DFT results

| crystal | symmetry | case | theory | remark | result |
|---|---|---|---|---|---|
| β-Ga2O3 | C2/m | Ag on Ga's site, on the Ga site with 6 O neighbours at a mean 2.00 Å, net spin 0 μB at charge +2 and 1 μB at charge +1 | DD-r2SCAN + one-dimensional multiphonon theory with HSE06 coupling | a lower electronic state was found; the host also self-traps holes; the repulsion is overstated; depends on where the coupling is taken; such values missed their lab check badly, and real capture can be far faster | direct MPE hole capture cross section at room temperature (initial charge +1) 5e-20 cm² |
| aqueous conversion of [Pb(OH)2(H2O)2] (distorted seesaw, singlet) to [Pb(OH)2(H2O)] (trigonal pyramidal, singlet) | - | balanced with H2O(l) | LC-ωPBE-D3(BJ)/SMD//B3LYP-D4 with no outer waters | not checked against measurements | standard free energy change ΔG° at 25 °C -8.5 kJ/mol |
| gaseous SeF5 | - | name: selenium pentafluoride | B2GP-PLYP-D3(BJ)//ωB97X-D3(BJ) | not checked against measurements | vertical ionization energy 12.23 eV; adiabatic IP 10.80 eV; electron affinity at the fixed neutral geometry 4.07 eV; VDE (anion) 6.07 eV |
| reactant complex of the gas-phase protolysis MoH2Cp2 + HI → MoH2CpI + CpH | - | spin multiplicity 1 | ωB97M-V//ωB97X-D3(BJ) | not checked against measurements | enthalpy change from the free reactants at 298 K -27.7 kJ/mol |